According to r²SCAN, hexagonal Ca2Co12P7 (P-6, hexagonal) has a G-modulus of 110 GPa and a Young's modulus E of 275 GPa.
According to r²SCAN, hexagonal Zr2PbC (P6_3/mmc, hexagonal) has a G-modulus of 77 GPa and a Young's modulus E of 191 GPa.
According to r²SCAN, orthorhombic LiSbO3 (lithium antimonate) (Pnna, orthorhombic) has a G-modulus of 71 GPa and a Young's modulus E of 177 GPa.
At the r²SCAN level, tetragonal Sc8NiIn23 (P4/mmm, tetragonal) shows a G-modulus of 35 GPa and a Young's modulus E of 90 GPa.
At the r²SCAN level, orthorhombic KCu2S3 (Cmcm, orthorhombic) shows a G-modulus of 12 GPa and a Young's modulus E of 33 GPa.
At the r²SCAN level, trigonal NiGa15Si16O48 (P31m, trigonal) shows a G-modulus of 77 GPa and a Young's modulus E of 198 GPa.
At the r2SCAN+rVV10 level, Zr2Au3Al5 (Cmc21) shows a G-modulus of 64 GPa and a Young's modulus E of 166 GPa.
At the PBEsol level, Y16Si31P (Fmm2) shows a G-modulus of 37 GPa and a Young's modulus E of 97 GPa.